Calculated properties

When HfCuZn2 (space group Cmcm) is calculated with r2SCAN meta-GGA, the ω_p is 4.84 eV, the √⟨v_F²⟩ is 4.89 ×10⁵ m/s, the ρ_0λ product is 11.3 ×10⁻¹⁶ Ω m², the ħω_p,min is 3.29 eV, the plasma frequency along the direction where it is highest is 6.10 eV and the ρλ product along the best axis is 7.27 ×10⁻¹⁶ Ω m².
We ran r2SCAN meta-GGA on Al3Pt4La2 (space group Cmce) and found that its reflectance at 450 nm is 46 %, its reflectance at 550 nm is 49 %, its reflectance at 633 nm is 54 % and its reflectance at 650 nm is 54 %.
When MnSr2Br6 (space group P21/c) is calculated with r2SCAN+U+rVV10 shifted to the HSE06 gap, the direct absorption edge (α = 1 μm⁻¹) is 5.07 eV, the computed excess of the optical onset over the energy gap is 0.30 eV, the direct absorption edge (α = 10 μm⁻¹) is 5.80 eV, the direct contribution to the absorption coefficient at 589 nm is 0.00 per μm and the maximum theoretical PV efficiency for a 0.5-micrometer-thick absorber (direct absorption only) is 0.0 %.
When MoSe6ICl6 (space group P-1) is calculated with r2SCAN+U+rVV10 shifted to the HSE06 gap, the long-wavelength refractive index is 2.88, the electronic dielectric constant is 8.29, the n(589 nm) is 3.05, the long-wavelength refractive-index anisotropy is 0.279, the birefringence (λ = 589 nm) is 1.254 and the direct absorption edge (α = 1 μm⁻¹) is 0.91 eV.
When 1:2 ordered perovskite Ta2ZnBa3O9 is calculated with r2SCAN meta-GGA, the in-plane electron effective mass m*_ab is 0.89 mₑ and the m_e*[001] is 1.6 mₑ.
We ran r2SCAN+rVV10 on C5H8BF3N2 (space group P21/m) and found that its average net Bader charge per C atom is 0.40 e, its average net Bader charge per H atom is 0.11 e, its average net Bader charge per B atom is 2.42 e, its average net Bader charge per N atom is -1.33 e and its average net Bader charge per F atom is -0.86 e.
When UNd3O6Cl3 (space group P63/m) is calculated with r2SCAN meta-GGA, the shear elastic modulus is 45.7 GPa, the elastic modulus (E) is 117 GPa, the negative ratio of transverse to axial strain is 0.29, the crystal density is 6.81 g cm⁻³, the K is 90.2 GPa and the elastic anisotropy index Aᵁ is 0.27.
When K2FeCO7P (space group P21/m) is calculated with HSE06 hybrid DFT, the computed bandgap energy is 3.5 eV.
When Ir2YLaP2O2 (space group P4mm) is calculated with HSE06 hybrid DFT, the computed bandgap energy is 0.0 eV.
When Sr5BaTe6 (space group C2/m) is calculated with r2SCAN+rVV10, the stiffness coefficient c46 is 10.8 GPa.
When Ir3CoYb2 (space group R-3m) is calculated with r2SCAN meta-GGA, the formation energy is -0.6 eV per atom.
When MgBa3Ge2 (space group Ibam) is calculated with r2SCAN meta-GGA, the hull distance is 74 meV atom⁻¹, the energy of cohesion is 3.16 eV per atom and the crystal density is 4.57 g cm⁻³.
We ran r2SCAN meta-GGA on Cu3PtLa2 (space group Fmmm) and found that its stiffness coefficient c11 is 93.2 GPa, its stiffness coefficient c12 is 60.2 GPa, its stiffness coefficient c13 is 62.0 GPa, its stiffness coefficient c22 is 120 GPa, its stiffness coefficient c23 is 104 GPa and its stiffness coefficient c33 is 124 GPa.
When Mg2Rh4In2B (space group I4/mmm) is calculated with r2SCAN meta-GGA, the mean atomic volume is 15 Å³ per atom.
When GaTeF (space group Pm) is calculated with r2SCAN+rVV10, the mean atomic volume is 23 Å³ per atom.
We ran r2SCAN meta-GGA on Ga3AgCa3Ge2 (space group P-62m) and found that its C_abs/V of a small sphere in water (400–700 nm) is 14 μm²/μm³ and its C_abs/V of a small sphere in water (700–1350 nm) is 3.8 μm²/μm³.
When ZnCrP2O7 (space group P-1) is calculated with r2SCAN+U, the magnitude of C_Q(Cr) is 5.20 MHz and the highest-frequency Cr NQR line is 2.75 MHz.
When Y2PtAg (space group P21/m) is calculated with r2SCAN meta-GGA, the DOS at the Fermi level (SOC included) is 0.59 per eV per atom.
We ran r2SCAN+rVV10 on C6H12N2O5S (space group P-1) and found that its N 2p orbital occupancy per atom is 3.7, its normalized first moment of the occupied N 2p projected density of states about the VBM is -6.73 eV, its S 3p orbital occupancy per atom is 1.2 and its normalized first moment of the occupied S 3p projected density of states about the VBM is -5.59 eV.
When Sn2Pd4Ba (space group I4/mcm) is calculated with r2SCAN meta-GGA, the formation energy is -0.7 eV per atom.
When Ca4Ni3C3N2 (space group C2/m) is calculated with r2SCAN meta-GGA, the interband ε_2 averaged over 800–2500 nm is 17.
When MgPd3 (space group Fm-3m) is calculated with r2SCAN meta-GGA, the ε″ (interband, 3 eV) is 11 and the ε″ (interband, 5 eV) is 5.1.
When Ru4Zr3Y (space group R-3m) is calculated with r2SCAN meta-GGA, the ε″ (interband, 3 eV) is 18 and the ε″ (interband, 5 eV) is 12.
We ran r2SCAN+rVV10 on K2SnP2 (space group Ibam) and found that its normalized first moment of the occupied P 3p projected density of states about the VBM is -1.52 eV.
When C14 Laves phase Mg2Eu is calculated with r2SCAN meta-GGA, the ω_p is 2.34 eV, the √⟨v_F²⟩ is 3.09 ×10⁵ m/s, the ρ_0λ product is 29.9 ×10⁻¹⁶ Ω m², the ħω_p,min is 2.07 eV, the plasma frequency along the direction where it is highest is 2.47 eV and the ρλ product along the best axis is 26.9 ×10⁻¹⁶ Ω m².
We ran r2SCAN meta-GGA on PtNi3Si2 (space group P4mm) and found that its ε″ (interband, 3 eV) is 16 and its ε″ (interband, 5 eV) is 8.5.
We ran r2SCAN+rVV10 on CdDyCsTe3 (space group Cmcm) (remark: 4f levels left out) and found that its hull distance is 0.0 meV atom⁻¹, its crystal density is 5.95 g cm⁻³ and its formation energy per atom including spin-orbit coupling is -1.290 eV per atom. Experiment gives CdDyCsTe3 (Cmcm) a density of 5.956 g/cm³ (orthorhombic, X-ray density).
We ran r2SCAN meta-GGA on Al2In5Zr4 (space group P2/m) and found that its Zr 4d orbital occupancy per atom is 3.2, its mean energy of the filled zirconium 4d states measured from the Fermi level is -1.98 eV, its In 5s orbital occupancy per atom is 1.0, its mean energy of the filled indium 5s states measured from the Fermi level is -6.22 eV, its In 5p orbital occupancy per atom is 2.2 and its mean energy of the filled indium 5p states measured from the Fermi level is -3.16 eV.
When Fe7Mn (space group Im-3m) is calculated with r2SCAN meta-GGA, the mean atomic volume is 12 Å³ per atom.
When BiLa6P2Te3 (space group C2/m) is calculated with r2SCAN+rVV10, the mean energy of the filled tellurium 5p states measured from the Fermi level is -3.55 eV.
When Fe3Ta2Si (space group P63/mmc) is calculated with r2SCAN meta-GGA, the C_abs/V of a small sphere in water (400–700 nm) is 12 μm²/μm³ and the C_abs/V of a small sphere in water (700–1350 nm) is 4.1 μm²/μm³.
When SnLiI4 (space group C2/m) is calculated with r2SCAN+rVV10, the mean atomic volume is 35 Å³ per atom.